Simulation summary

Formula; Space group; Functional; Result
tetragonal Ir3Zn; I4/mmm; r²SCAN; V/N 14.0 Å³/atom
cubic FeCo2Zn; Fm-3m; PBEsol; "DOS near EF (about ±0.2 eV) 0.725 states/eV per atom; mean magnitude of the group velocity on the Fermi surface 2.541 10⁵ m/s; spin polarization around the Fermi energy -45.42 %; arithmetic mean of the Voigt and Reuss shear moduli 84.14 GPa; Hill-averaged Young's modulus 222.2 GPa; elastic stiffness coefficient c11 249.0 GPa"